Relaxed structures from a DFT study of an O vacancy near the interface of amorphous ZrO2 on amorphous Al2O3

They can include metastable forms and reference structures, such as a clean host or a free molecule. Learned potentials proposed many of the starting structures, and made any amorphous part.

A periodic cell (Al52O157Zr40, charge -2), relaxed in r2SCAN:
249
Lattice="11 0 0 0 11 0 0 0 23.5601" pbc="T T T"
Al 3.326 7.126 0.041
O 0.76 4.481 0.067
Zr 0.102 6.558 0.12
Zr 4.655 2.22 0.429
O 6.999 7.198 0.38
Zr 1.184 9.466 0.387
O 2.39 0.168 0.537
O 9.659 3.061 0.47
O 3.769 5.401 0.511
Zr 8.187 1.771 0.826
O 10.25 8.342 0.981
Zr 4.587 9.94 1.019
O 1.781 7.553 1.166
Zr 8.126 8.624 1.243
O 4.442 7.749 1.369
O 7.469 4.948 1.457
O 8.632 10.92 1.475
O 0.884 1.888 1.615
Zr 5.426 5.791 1.837
O 6.374 9.742 1.783
O 4.492 1.057 2.008
O 5.05 3.665 1.952
Zr 0.064 3.76 2.137
O 10.424 5.787 2.064
O 0.84 9.84 2.357
O 3.397 9.872 2.646
Zr 2.107 0.559 2.73
O 7.143 1.742 2.684
Zr 10.623 7.906 3.011
O 1.7 4.161 3.079
Zr 8.464 5.439 3.146
Zr 3.052 7.902 3.173
O 6.784 6.805 3.26
O 8.665 9.075 3.296
Zr 7.507 10.811 3.319
O 4.06 6.138 3.365
O 9.537 3.553 3.512
Zr 5.202 2.445 3.598
O 1.46 6.877 3.713
O 3.304 1.583 4.099
O 6.996 4.084 4.216
O 9.447 6.872 4.422
O 0.97 0.761 4.464
O 8.945 0.609 4.613
Zr 2.601 5.106 4.565
O 6.271 9.718 4.574
O 4.391 3.945 4.662
Zr 7.49 7.952 4.896
O 0.167 8.862 4.887
Zr 8.353 2.609 5.039
O 3.557 8.451 5.071
O 6.381 1.671 5.234
Zr 10.565 10.636 5.504
O 1.853 3.472 5.688
Zr 2.342 1.472 5.945
Zr 5.805 4.778 5.947
O 7.38 6.146 5.887
O 8.916 9.038 5.987
O 1.389 6.008 6.111
Zr 10.604 7.252 6.216
Zr 4.792 9.515 6.162
O 4.157 0.481 6.297
O 10.085 2.362 6.325
O 9.987 5.248 6.359
O 4.016 5.923 6.385
O 7.564 3.54 6.727
O 6.5 8.463 6.712
O 1.341 10.888 6.793
Zr 0.564 4.16 7.102
O 4.771 3.308 7.196
Zr 5.795 1.526 7.344
O 7.865 0.893 7.535
O 0.995 8.163 7.49
Zr 2.755 6.913 7.583
Zr 7.865 9.782 7.611
O 9.986 10.576 7.588
Zr 8.343 5.285 7.679
O 9.331 7.24 7.911
O 3.704 8.791 7.921
O 1.367 2.384 7.956
O 6.291 5.359 8.039
O 5.838 10.497 7.977
Zr 9.655 1.694 8.214
O 9.892 3.854 8.52
O 1.399 5.5 8.51
Zr 0.782 9.909 8.527
O 3.837 1.07 8.875
Zr 4.982 4.244 9.022
O 6.117 2.447 9.222
O 3.924 6.091 9.342
O 8.292 9.342 9.521
Zr 4.284 10.109 9.47
O 0.053 0.757 9.571
O 8.437 5.605 9.738
Zr 2.176 1.836 9.779
O 3.099 3.701 9.779
Zr 9.417 7.461 10.003
O 2.223 10.368 9.961
O 8.944 2.143 10.104
O 10.989 8.775 10.075
O 5.639 8.572 10.252
Zr 2.01 5.391 10.434
O 2.258 7.489 10.383
Zr 9.538 4.058 10.645
O 0.734 3.759 10.685
O 5.703 10.996 10.775
Zr 4.381 7.244 11.049
Zr 5.579 1.958 11.124
O 5.53 4.104 11.077
O 10.623 6.113 11.134
Zr 7.189 9.674 11.235
Zr 10.153 0.851 11.467
O 3.663 1.707 11.48
Zr 1.518 8.967 11.612
O 8.388 7.937 11.664
O 1.239 1.465 11.791
O 8.163 0.369 11.957
O 8.192 4.459 12.195
O 3.172 5.889 12.21
O 6.124 6.607 12.24
O 10.107 2.716 12.296
Al 6.474 4.885 12.284
O 10.89 10.123 12.345
Al 0.817 3.197 12.392
Al 2.701 1.26 12.915
Al 10.738 6.302 12.92
O 6.436 2.14 12.961
O 1.099 7.463 13.097
Al 7.486 7.391 13.152
O 6.872 9.145 13.208
O 0.576 4.778 13.267
O 2.1 10.476 13.374
Al 8.079 1.374 13.534
O 2.171 2.926 13.558
O 9.056 6.352 13.709
O 4.201 0.672 13.848
Al 2.72 6.6 13.8
O 9.762 0.744 13.903
Al 8.362 4.569 14.129
O 6.58 4.66 14.054
O 3.551 8.206 14.123
Al 0.28 10.684 14.07
Al 5.585 1.555 14.424
Al 3.548 10.026 14.421
O 8.61 2.844 14.495
O 6.997 0.501 14.744
O 4.351 5.895 14.69
Al 1.492 4.067 14.854
O 6.751 7.325 14.932
Al 6.832 9.737 14.873
O 0.829 1.185 15.079
Al 10.183 2.114 15.115
O 1.929 5.804 15.249
Al 4.897 7.556 15.192
Al 5.38 4.65 15.316
O 10.803 9.634 15.41
O 10.814 3.795 15.528
O 5.161 9.512 15.458
O 5.192 2.864 15.554
O 8.216 9.176 15.819
O 8.407 5.208 15.972
O 3 10.735 15.951
Al 8.197 7.292 16.079
Al 2.167 1.294 16.224
O 2.369 3.156 16.169
O 9.976 7.064 16.375
O 9.612 1.198 16.523
Al 9.319 10.397 16.55
Al 10.211 5.155 16.609
Al 0.05 8.436 16.684
O 4.352 7.407 16.87
Al 2.207 6.203 16.985
O 5.859 4.886 17.066
Al 4.361 10.261 17.141
O 5.234 0.745 17.298
Al 5.476 2.405 17.301
O 1.627 7.887 17.308
Al 7.642 4.612 17.509
O 0.678 5.471 17.538
O 7.221 2.809 17.553
O 7.385 7.165 17.689
Al 8.481 1.61 17.777
O 10.335 9.664 17.826
O 8.014 10.924 17.832
O 2.449 1.498 17.929
Al 2.519 3.341 17.956
O 3.179 5.159 18.042
Al 5.647 7.632 18.013
O 9.547 4.292 18.078
O 5.593 9.362 18.221
O 3.007 10.032 18.372
O 4.368 3.135 18.548
Al 4.885 4.964 18.616
Al 2.167 8.615 18.84
Al 6.973 10.141 18.98
O 1.145 3.508 19.119
Al 0.129 5.022 19.221
O 7.625 5.076 19.248
O 9.148 1.989 19.333
O 5.333 6.56 19.347
Al 2.693 0.458 19.434
Al 10.697 10.324 19.443
Al 8.041 6.901 19.466
O 9.785 6.758 19.602
O 0.863 0.577 19.741
Al 8.812 3.778 19.767
O 7.719 8.756 19.782
O 0.707 8.93 19.789
O 1.169 6.196 20.119
O 3.085 7.887 20.122
O 6.734 0.387 20.275
O 2.748 1.961 20.445
Al 0.994 2.26 20.367
O 5.346 4.382 20.378
Al 3.982 3.17 20.555
Al 0.041 7.495 20.554
O 9.463 10.701 20.616
O 10.248 4.213 20.713
O 3.78 10.602 20.723
Al 8.305 1.207 20.752
Al 2.731 6.28 20.967
O 7.856 2.978 21.054
Al 5.726 6.011 21.142
O 7.308 6.851 21.196
O 3.004 4.494 21.302
Al 5.302 0.24 21.433
Al 3.998 8.842 21.351
O 5.075 2.174 21.55
Al 7.278 8.585 21.521
O 5.695 9.319 21.658
Al 6.39 3.375 21.836
O 4.354 6.913 21.888
O 0.449 2.378 22.059
O 0.063 8.018 22.225
Al 9.514 10.514 22.397
O 8.474 0.931 22.512
Al 10.369 3.843 22.531
O 6.353 4.983 22.539
O 1.988 6.333 22.602
O 8.415 9.18 22.703
O 9.433 5.487 22.911
O 3.173 8.914 22.989
O 0.087 10.925 23.049
Al 2.521 4.528 23.082
O 5.148 0.323 23.201
O 2.785 2.757 23.399
Al 7.735 5.691 23.395
Al 1.288 1.502 23.45
O 6.603 2.628 23.489

A periodic cell (Al52O157Zr40, charge -1, net moment 1 μB), relaxed in r2SCAN:
249
Lattice="11 0 0 0 11 0 0 0 23.5601" pbc="T T T"
O 0.72 4.489 0.102
Zr 0.053 6.55 0.145
Al 3.287 7.123 0.06
Zr 4.63 2.24 0.428
O 6.998 7.204 0.439
Zr 1.129 9.452 0.38
O 9.62 3.072 0.489
O 3.739 5.401 0.524
O 2.331 0.146 0.563
Zr 8.142 1.771 0.815
O 10.179 8.318 1.015
Zr 4.505 9.957 1.018
O 1.724 7.535 1.211
Zr 8.064 8.743 1.15
O 4.39 7.764 1.387
O 8.577 10.913 1.441
O 7.449 4.966 1.541
O 0.851 1.91 1.647
O 6.32 9.757 1.746
Zr 5.376 5.802 1.857
O 4.404 1.065 1.998
O 5.012 3.674 1.975
Zr 0.009 3.783 2.145
O 10.297 5.823 2.094
O 0.81 9.787 2.386
O 7.026 1.689 2.62
O 3.367 9.874 2.689
Zr 2.08 0.571 2.758
O 1.646 4.259 3.049
Zr 10.607 7.995 3.054
Zr 2.966 7.925 3.204
O 8.552 9.027 3.203
Zr 8.352 5.393 3.306
O 6.688 6.747 3.333
Zr 7.419 10.797 3.341
O 3.956 6.152 3.352
O 9.498 3.566 3.544
Zr 5.173 2.425 3.594
O 1.304 6.981 3.835
O 3.281 1.602 4.103
O 6.953 4 4.211
O 8.971 0.666 4.381
O 9.406 6.943 4.429
O 0.961 0.731 4.47
O 6.134 9.657 4.509
Zr 2.619 5.048 4.57
O 4.383 3.945 4.678
Zr 7.464 7.965 4.905
Zr 8.343 2.543 5.027
O 0.014 8.938 4.96
O 3.458 8.424 5.111
O 6.398 1.584 5.205
O 1.806 3.438 5.642
Zr 10.437 10.766 5.558
O 7.471 6.055 5.784
O 8.646 9.427 5.806
Zr 2.316 1.444 5.962
Zr 5.816 4.776 5.964
Zr 10.828 7.179 6.132
Zr 4.759 9.489 6.136
O 1.537 5.958 6.156
O 4.132 0.456 6.291
O 10.07 2.058 6.295
O 10.129 5.182 6.3
O 4.125 5.943 6.41
O 7.664 3.497 6.717
O 6.463 8.374 6.687
O 1.303 10.887 6.807
O 4.82 3.303 7.194
Zr 0.687 4.147 7.187
Zr 5.764 1.481 7.371
O 1.084 8.127 7.48
O 7.816 0.844 7.572
Zr 8.448 5.266 7.582
Zr 2.857 6.915 7.637
Zr 7.807 9.737 7.608
O 9.954 10.498 7.645
O 9.396 7.282 7.745
O 1.529 2.368 7.922
O 3.733 8.779 7.942
O 5.816 10.436 7.94
O 6.384 5.333 8.001
Zr 9.596 1.636 8.239
O 9.975 3.776 8.461
O 1.469 5.503 8.541
Zr 0.79 9.889 8.508
O 3.92 1.055 8.88
Zr 5.062 4.25 9.027
O 6.156 2.438 9.209
O 4.008 6.087 9.368
O 8.325 9.28 9.516
Zr 4.309 10.09 9.494
O 0.069 0.779 9.55
O 8.547 5.596 9.631
Zr 2.237 1.82 9.787
O 3.171 3.69 9.786
Zr 9.457 7.458 9.945
O 2.241 10.377 9.939
O 8.939 2.16 10.121
O 0.033 8.745 10.068
O 5.679 8.563 10.256
O 2.319 7.477 10.387
Zr 2.076 5.371 10.475
Zr 9.585 4.057 10.628
O 0.79 3.74 10.665
O 5.783 10.986 10.733
Zr 5.623 1.937 11.112
O 5.589 4.088 11.068
O 10.658 6.096 11.113
Zr 4.43 7.252 11.08
Zr 7.252 9.65 11.231
Zr 10.193 0.855 11.469
O 3.704 1.667 11.472
O 8.444 7.893 11.636
Zr 1.553 8.963 11.608
O 1.283 1.458 11.783
O 8.208 0.354 11.949
O 8.238 4.47 12.164
O 3.217 5.873 12.218
O 6.17 6.595 12.238
O 10.155 2.725 12.283
Al 6.516 4.872 12.283
O 10.926 10.125 12.332
Al 0.865 3.189 12.386
Al 2.738 1.247 12.917
O 6.47 2.127 12.95
Al 10.771 6.295 12.896
Al 7.543 7.373 13.143
O 1.133 7.458 13.077
O 0.638 4.781 13.244
O 6.94 9.127 13.2
O 2.127 10.47 13.378
Al 8.109 1.362 13.528
O 2.211 2.917 13.558
O 9.1 6.335 13.704
O 4.238 0.66 13.842
Al 2.748 6.591 13.803
O 9.798 0.747 13.889
O 6.616 4.645 14.048
Al 8.4 4.567 14.133
O 3.586 8.199 14.098
Al 0.309 10.683 14.069
Al 5.617 1.55 14.417
Al 3.58 10.021 14.423
O 8.641 2.84 14.477
O 7.026 0.489 14.736
O 4.381 5.885 14.676
Al 1.521 4.073 14.852
O 6.778 7.321 14.925
Al 6.855 9.724 14.865
O 0.853 1.189 15.078
Al 10.212 2.119 15.108
Al 4.922 7.547 15.182
Al 5.405 4.64 15.308
O 1.955 5.812 15.254
O 5.182 9.505 15.449
O 10.817 9.637 15.406
O 10.833 3.811 15.514
O 5.214 2.851 15.551
O 8.23 9.178 15.832
O 3.026 10.748 15.949
O 8.423 5.207 15.972
Al 8.205 7.301 16.09
Al 2.184 1.305 16.227
O 2.386 3.166 16.174
O 9.981 7.07 16.385
O 9.631 1.21 16.517
Al 9.328 10.409 16.548
Al 10.229 5.167 16.61
Al 0.057 8.444 16.685
O 4.341 7.39 16.854
Al 2.234 6.22 16.991
O 5.857 4.887 17.064
Al 4.355 10.276 17.153
O 5.25 0.747 17.341
Al 5.485 2.412 17.309
O 1.629 7.898 17.322
O 7.232 2.825 17.543
Al 7.643 4.63 17.506
O 0.697 5.481 17.541
O 7.37 7.161 17.685
Al 8.495 1.631 17.764
O 10.343 9.676 17.823
O 8.019 10.948 17.823
O 2.453 1.512 17.935
Al 2.518 3.355 17.963
Al 5.629 7.629 18.006
O 9.561 4.325 18.095
O 3.182 5.164 18.063
O 5.572 9.358 18.209
O 2.992 10.045 18.381
O 4.38 3.143 18.567
Al 4.891 4.969 18.626
Al 2.148 8.631 18.857
Al 6.942 10.176 18.944
O 1.142 3.518 19.131
Al 0.128 5.029 19.22
O 7.61 5.088 19.247
O 9.132 2.017 19.332
Al 2.676 0.473 19.441
O 5.317 6.571 19.353
Al 10.686 10.341 19.437
Al 8.018 6.918 19.462
O 9.756 6.793 19.629
O 0.848 0.596 19.746
O 7.692 8.79 19.747
Al 8.802 3.801 19.772
O 0.69 8.949 19.816
O 1.141 6.209 20.14
O 3.062 7.893 20.138
O 6.703 0.398 20.27
Al 0.98 2.274 20.381
O 5.332 4.404 20.413
O 2.734 1.972 20.459
Al 3.965 3.185 20.563
Al 0.019 7.513 20.577
O 9.443 10.732 20.598
Al 8.269 1.236 20.733
O 10.238 4.224 20.729
O 3.749 10.61 20.74
Al 2.703 6.286 20.983
O 7.832 3.004 21.054
Al 5.707 6.041 21.163
O 7.275 6.891 21.187
O 2.98 4.5 21.323
Al 5.272 0.258 21.437
Al 3.965 8.852 21.365
Al 7.247 8.627 21.465
O 5.057 2.192 21.565
O 5.663 9.336 21.679
Al 6.366 3.413 21.834
O 4.323 6.927 21.914
O 0.426 2.384 22.08
O 0.047 8.034 22.264
Al 9.493 10.557 22.364
O 8.44 0.957 22.498
Al 10.336 3.842 22.54
O 6.346 5.016 22.57
O 1.95 6.332 22.624
O 8.388 9.217 22.657
O 9.4 5.493 22.934
O 3.116 8.915 23.008
Al 2.486 4.531 23.097
O 0.044 10.934 23.074
O 5.101 0.338 23.21
O 2.75 2.758 23.42
Al 1.257 1.511 23.478
O 6.577 2.662 23.492
Al 7.716 5.682 23.468

A periodic cell (Al52O157Zr40, charge +1, net moment 1 μB), relaxed in r2SCAN:
249
Lattice="11 0 0 0 11 0 0 0 23.5601" pbc="T T T"
Al 3.299 7.117 0.044
O 0.72 4.491 0.128
Zr 0.045 6.54 0.141
Zr 4.626 2.25 0.412
Zr 1.134 9.448 0.362
O 9.625 3.083 0.498
O 3.741 5.391 0.525
O 7.114 7.221 0.508
O 2.332 0.137 0.566
Zr 8.135 1.804 0.793
Zr 4.503 9.968 0.993
O 10.136 8.26 1.063
Zr 8.081 8.861 1.065
O 1.705 7.54 1.223
O 4.407 7.754 1.371
O 8.6 10.939 1.432
O 7.475 4.946 1.563
O 0.857 1.903 1.661
O 6.336 9.775 1.716
Zr 5.38 5.768 1.841
O 4.382 1.074 1.99
O 5.027 3.667 1.981
Zr 0.024 3.773 2.148
O 10.25 5.832 2.109
O 0.82 9.768 2.392
O 7.017 1.66 2.606
O 3.393 9.871 2.68
Zr 2.104 0.567 2.76
O 1.64 4.26 3.075
Zr 10.727 7.985 3.065
O 8.539 8.937 3.126
Zr 3.034 7.911 3.174
O 3.995 6.126 3.346
O 6.707 6.685 3.349
Zr 7.456 10.793 3.328
Zr 8.319 5.321 3.361
Zr 5.179 2.403 3.583
O 9.512 3.546 3.562
O 1.366 6.968 3.797
O 3.287 1.607 4.107
O 6.984 3.949 4.225
O 9.012 0.621 4.376
O 9.434 6.929 4.393
O 1.002 0.704 4.497
O 6.173 9.642 4.47
Zr 2.638 5.051 4.582
O 4.41 3.937 4.662
Zr 7.49 7.945 4.874
O 0.058 8.911 4.949
Zr 8.381 2.495 5.052
O 3.498 8.403 5.087
O 6.447 1.531 5.186
Zr 10.487 10.74 5.57
O 1.859 3.442 5.686
O 7.498 6.025 5.766
O 8.706 9.373 5.792
Zr 2.352 1.439 5.981
Zr 5.819 4.772 5.951
O 1.507 5.973 6.142
Zr 4.791 9.496 6.079
Zr 10.772 7.173 6.163
O 4.175 0.461 6.259
O 10.087 2.04 6.289
O 10.104 5.169 6.305
O 4.1 5.916 6.398
O 7.623 3.454 6.725
O 6.485 8.38 6.658
O 1.343 10.881 6.848
O 4.819 3.284 7.162
Zr 0.677 4.152 7.183
Zr 5.838 1.509 7.325
O 1.07 8.118 7.492
O 7.878 0.83 7.57
Zr 8.429 5.229 7.6
Zr 2.853 6.92 7.611
Zr 7.843 9.728 7.585
O 9.994 10.453 7.658
O 9.376 7.266 7.76
O 3.739 8.793 7.892
O 5.834 10.455 7.898
O 1.425 2.361 7.951
O 6.362 5.327 7.986
Zr 9.683 1.607 8.254
O 9.95 3.769 8.46
O 1.452 5.526 8.534
Zr 0.84 9.861 8.537
O 3.853 1.066 8.828
Zr 5.03 4.226 9
O 6.142 2.444 9.197
O 3.995 6.084 9.369
Zr 4.338 10.145 9.372
O 8.24 9.227 9.504
O 0.111 0.721 9.586
O 8.53 5.588 9.643
Zr 2.209 1.84 9.805
O 3.136 3.702 9.764
Zr 9.427 7.448 9.958
O 2.313 10.295 10.018
O 8.979 2.116 10.117
O 0.021 8.737 10.095
O 2.358 7.518 10.438
O 5.489 8.646 10.392
Zr 2.022 5.388 10.467
O 5.807 0.035 10.634
Zr 9.579 4.04 10.634
O 0.785 3.723 10.667
Zr 5.62 1.956 11.12
O 5.564 4.108 11.054
O 10.666 6.083 11.109
Zr 4.447 7.12 11.121
Zr 7.219 9.673 11.248
Zr 10.178 0.857 11.496
O 3.7 1.672 11.458
O 8.429 7.909 11.644
Zr 1.473 8.95 11.677
O 1.275 1.448 11.799
O 8.183 0.349 11.961
O 8.238 4.436 12.157
O 3.187 5.831 12.223
O 6.19 6.561 12.22
O 10.153 2.727 12.287
Al 6.527 4.83 12.289
Al 0.865 3.187 12.399
O 10.888 10.097 12.36
Al 2.738 1.253 12.919
Al 10.753 6.271 12.905
O 6.457 2.141 12.955
O 1.111 7.444 13.088
O 0.635 4.775 13.247
Al 7.537 7.369 13.15
O 6.901 9.124 13.194
O 2.128 10.445 13.356
Al 8.096 1.368 13.546
O 2.218 2.919 13.56
O 9.085 6.32 13.689
O 4.237 0.647 13.822
Al 2.752 6.574 13.817
O 9.799 0.76 13.874
O 6.613 4.64 14.053
O 3.589 8.198 14.06
Al 0.298 10.689 14.091
Al 8.394 4.566 14.163
Al 5.601 1.551 14.425
Al 3.577 10.019 14.435
O 8.634 2.838 14.487
O 7.01 0.489 14.733
O 4.382 5.889 14.652
Al 1.52 4.075 14.864
O 6.775 7.322 14.916
Al 6.84 9.724 14.868
O 0.855 1.192 15.069
Al 10.212 2.128 15.112
Al 4.918 7.55 15.176
Al 5.394 4.64 15.312
O 1.957 5.815 15.261
O 5.165 9.499 15.445
O 10.81 9.638 15.411
O 10.827 3.82 15.515
O 5.196 2.852 15.555
O 8.22 9.182 15.825
O 3.019 10.761 15.946
O 8.419 5.214 15.973
Al 8.198 7.31 16.095
Al 2.177 1.317 16.236
O 2.381 3.172 16.18
O 9.974 7.076 16.381
O 9.634 1.211 16.513
Al 10.23 5.181 16.618
Al 9.315 10.412 16.555
Al 0.051 8.446 16.693
O 4.321 7.378 16.842
Al 2.245 6.235 17.001
O 5.845 4.897 17.063
Al 4.335 10.291 17.165
Al 5.481 2.419 17.317
O 1.624 7.909 17.331
O 5.252 0.75 17.351
O 7.228 2.841 17.528
Al 7.632 4.646 17.507
O 0.702 5.493 17.543
O 7.353 7.166 17.679
Al 8.491 1.649 17.751
O 10.332 9.677 17.824
O 8.006 10.967 17.807
O 2.463 1.524 17.941
Al 2.519 3.368 17.97
Al 5.609 7.631 18
O 9.56 4.354 18.104
O 3.182 5.169 18.077
O 5.548 9.36 18.2
O 2.976 10.057 18.387
O 4.388 3.153 18.588
Al 4.894 4.978 18.636
Al 2.134 8.642 18.868
Al 6.914 10.203 18.916
O 1.145 3.528 19.134
Al 0.132 5.034 19.219
O 7.597 5.104 19.248
O 9.11 2.045 19.322
Al 2.669 0.485 19.447
O 5.308 6.584 19.359
Al 10.684 10.359 19.424
Al 8.004 6.937 19.456
O 9.737 6.824 19.648
O 0.843 0.613 19.745
O 7.672 8.817 19.717
Al 8.796 3.825 19.773
O 0.681 8.969 19.834
O 3.053 7.901 20.146
O 1.123 6.224 20.152
O 6.688 0.412 20.265
Al 0.978 2.288 20.384
O 5.333 4.424 20.443
O 2.731 1.979 20.472
Al 3.961 3.194 20.563
Al 0.006 7.532 20.589
O 9.434 10.77 20.569
Al 8.247 1.267 20.715
O 10.242 4.225 20.73
O 3.747 10.617 20.746
Al 2.692 6.291 20.98
O 7.824 3.033 21.061
Al 5.707 6.069 21.171
O 7.268 6.928 21.189
O 2.971 4.508 21.324
Al 5.265 0.279 21.433
Al 7.244 8.667 21.425
Al 3.963 8.863 21.363
O 5.052 2.212 21.581
O 5.659 9.35 21.709
Al 6.356 3.455 21.831
O 4.317 6.941 21.925
O 0.426 2.389 22.089
O 0.054 8.053 22.293
Al 9.517 10.611 22.319
O 8.444 0.988 22.488
Al 10.338 3.839 22.534
O 6.349 5.058 22.601
O 1.945 6.332 22.632
O 8.404 9.269 22.609
O 9.414 5.489 22.926
O 3.109 8.919 23.016
Al 2.48 4.531 23.094
O 0.05 10.941 23.077
O 5.109 0.358 23.212
O 2.742 2.759 23.427
Al 1.26 1.512 23.48
O 6.573 2.696 23.493
Al 7.745 5.683 23.488

A periodic cell (Al52O157Zr40, charge +2), relaxed in r2SCAN:
249
Lattice="11 0 0 0 11 0 0 0 23.5601" pbc="T T T"
O 0.713 4.494 0.146
Zr 0.026 6.547 0.147
Al 3.284 7.119 0.082
Zr 4.625 2.213 0.385
Zr 1.122 9.448 0.364
O 9.617 3.078 0.51
O 7.07 7.235 0.507
O 2.324 0.13 0.58
O 3.727 5.394 0.557
Zr 8.14 1.77 0.791
O 10.113 8.274 1.046
Zr 8.05 8.887 1.057
Zr 4.5 9.957 1.054
O 1.671 7.541 1.28
O 4.383 7.749 1.425
O 8.614 10.915 1.435
O 7.453 4.974 1.55
O 0.861 1.913 1.663
Zr 5.37 5.77 1.848
O 6.334 9.797 1.756
O 4.365 1.042 1.984
O 5.024 3.639 1.97
Zr 0.04 3.777 2.139
O 10.231 5.845 2.111
O 0.78 9.805 2.391
O 7.005 1.602 2.579
Zr 2.107 0.568 2.753
O 3.368 9.843 2.758
Zr 10.686 8.051 3.045
O 8.537 8.91 3.114
O 1.612 4.224 3.181
Zr 8.34 5.338 3.318
Zr 3.003 7.891 3.26
O 3.961 6.103 3.374
O 6.689 6.674 3.385
Zr 7.51 10.777 3.424
Zr 5.227 2.364 3.527
O 9.538 3.588 3.543
O 1.284 7.051 3.897
O 3.312 1.614 4.091
O 9.161 0.724 4.194
O 7.018 3.924 4.183
O 9.427 6.95 4.406
O 6.109 9.549 4.421
O 1.067 0.699 4.519
O 4.477 3.885 4.646
Zr 2.719 4.952 4.628
Zr 7.503 7.935 4.872
Zr 8.455 2.506 4.997
O 10.962 8.96 4.975
O 6.601 1.411 5.126
O 3.482 8.291 5.241
Zr 10.479 10.822 5.542
O 8.54 9.669 5.642
O 7.531 6.008 5.767
O 1.993 3.399 5.886
Zr 5.901 4.721 5.914
Zr 2.465 1.399 5.961
O 1.588 5.932 6.136
Zr 10.877 7.156 6.073
Zr 4.853 9.486 6.068
O 4.287 0.456 6.199
O 10.075 1.988 6.261
O 10.172 5.159 6.299
O 4.165 5.826 6.405
O 7.606 3.424 6.684
O 6.544 8.38 6.674
O 1.409 10.915 6.886
O 4.866 3.217 7.101
Zr 6 1.523 7.262
Zr 0.709 4.207 7.261
O 1.137 8.123 7.432
Zr 2.942 6.958 7.494
Zr 8.457 5.264 7.584
Zr 7.89 9.773 7.566
O 10.041 10.404 7.627
O 7.966 0.855 7.666
O 9.401 7.309 7.681
O 3.802 8.802 7.927
O 5.874 10.485 7.875
O 6.395 5.276 7.987
O 1.095 2.362 8.109
Zr 9.849 1.628 8.283
O 9.91 3.833 8.454
Zr 0.882 9.836 8.504
O 1.476 5.662 8.565
O 3.687 1.051 8.761
Zr 4.997 4.18 8.915
O 6.108 2.443 9.185
O 4.035 6.096 9.325
Zr 4.334 10.199 9.354
O 8.183 9.199 9.509
O 8.542 5.65 9.632
O 0.101 0.595 9.655
O 3.078 3.72 9.681
Zr 2.144 1.839 9.826
Zr 9.419 7.485 9.934
O 9.057 2.128 10.114
O 0.081 8.68 10.087
O 2.334 10.245 10.084
O 5.848 0.094 10.537
Zr 1.982 5.402 10.48
Zr 9.578 4.074 10.636
O 0.791 3.733 10.683
O 2.545 7.607 10.69
O 5.272 8.749 10.67
O 5.526 4.167 11.017
Zr 5.62 1.982 11.12
O 10.693 6.078 11.101
Zr 4.532 6.951 11.077
Zr 7.186 9.692 11.267
O 3.697 1.678 11.432
Zr 10.139 0.882 11.529
O 8.458 7.941 11.647
Zr 1.416 9 11.698
O 1.26 1.453 11.812
O 8.133 0.384 11.963
O 8.226 4.408 12.125
O 3.229 5.765 12.202
O 6.254 6.547 12.186
O 10.155 2.761 12.307
Al 6.531 4.799 12.287
Al 0.865 3.197 12.419
O 10.819 10.085 12.379
Al 2.736 1.264 12.911
Al 10.765 6.274 12.905
O 6.419 2.173 12.968
O 1.112 7.448 13.097
Al 7.574 7.375 13.149
O 0.677 4.796 13.24
O 6.931 9.13 13.203
O 2.118 10.432 13.314
Al 8.061 1.389 13.56
O 2.226 2.92 13.563
O 9.096 6.296 13.667
O 4.218 0.646 13.813
Al 2.757 6.561 13.79
O 9.774 0.778 13.863
O 3.62 8.199 13.935
O 6.619 4.658 14.047
Al 0.261 10.693 14.1
Al 8.394 4.576 14.186
Al 5.566 1.557 14.45
Al 3.569 10.01 14.412
O 8.614 2.847 14.495
O 4.389 5.907 14.615
O 6.985 0.499 14.727
Al 1.527 4.078 14.873
O 6.786 7.319 14.9
Al 6.833 9.735 14.871
O 0.84 1.19 15.055
Al 10.198 2.139 15.111
Al 4.923 7.563 15.137
Al 5.395 4.665 15.305
O 1.976 5.816 15.258
O 5.146 9.489 15.404
O 10.79 9.639 15.413
O 5.172 2.889 15.537
O 10.817 3.834 15.494
O 8.202 9.19 15.837
O 2.976 10.721 15.924
O 8.412 5.22 15.975
Al 8.187 7.32 16.108
Al 2.16 1.297 16.235
O 2.361 3.155 16.183
O 9.965 7.081 16.376
O 9.618 1.213 16.506
Al 10.22 5.186 16.622
Al 9.3 10.414 16.568
Al 0.044 8.448 16.698
O 4.323 7.393 16.807
Al 2.236 6.235 17.002
O 5.838 4.909 17.059
Al 4.312 10.285 17.146
O 5.214 0.763 17.214
Al 5.461 2.428 17.293
O 1.62 7.91 17.333
O 7.209 2.84 17.516
Al 7.622 4.644 17.507
O 0.692 5.496 17.543
Al 8.474 1.652 17.748
O 7.342 7.165 17.682
O 10.324 9.68 17.827
O 7.99 10.97 17.811
O 2.451 1.507 17.939
Al 2.512 3.355 17.971
Al 5.596 7.636 17.989
O 9.548 4.349 18.1
O 3.177 5.165 18.066
O 5.549 9.374 18.175
O 2.977 10.054 18.39
O 4.38 3.144 18.579
Al 4.885 4.975 18.634
Al 2.131 8.64 18.875
Al 6.92 10.183 18.925
O 1.138 3.528 19.134
Al 0.123 5.035 19.225
O 7.585 5.097 19.249
O 9.094 2.043 19.319
O 5.295 6.588 19.354
Al 10.678 10.359 19.425
Al 2.655 0.479 19.456
Al 7.994 6.923 19.46
O 9.73 6.812 19.651
O 7.663 8.795 19.721
O 0.831 0.614 19.755
Al 8.786 3.819 19.775
O 0.672 8.965 19.832
O 1.114 6.216 20.17
O 3.039 7.898 20.161
O 6.671 0.404 20.259
Al 0.967 2.292 20.389
O 5.318 4.418 20.438
O 2.722 1.981 20.47
Al 3.95 3.195 20.574
Al 10.997 7.531 20.591
O 9.419 10.761 20.561
Al 8.234 1.259 20.712
O 10.231 4.217 20.734
O 3.721 10.609 20.762
Al 2.678 6.293 21.004
O 7.814 3.025 21.064
Al 5.685 6.063 21.172
O 7.259 6.908 21.203
O 2.964 4.51 21.345
Al 5.253 0.254 21.434
Al 7.232 8.649 21.428
Al 3.946 8.854 21.384
O 5.037 2.204 21.596
O 5.649 9.337 21.689
Al 6.35 3.445 21.84
O 4.303 6.937 21.943
O 0.422 2.396 22.098
O 0.053 8.057 22.294
Al 9.516 10.597 22.308
O 8.44 0.973 22.483
Al 10.322 3.836 22.541
O 6.322 5.047 22.605
O 8.395 9.261 22.601
O 1.936 6.337 22.662
O 9.399 5.492 22.933
O 3.103 8.908 23.05
Al 2.476 4.529 23.11
O 0.051 10.941 23.066
O 5.092 0.317 23.217
O 2.74 2.756 23.436
Al 1.253 1.508 23.48
O 6.571 2.675 23.497
Al 7.718 5.709 23.463
